Mg2Se3Te3Zn4 [P3m1, #156] was studied in PET-OMAD-S (machine-learned potential) (remark: without LO-TO splitting), where its ω_max(Γ) equals 309 cm-1.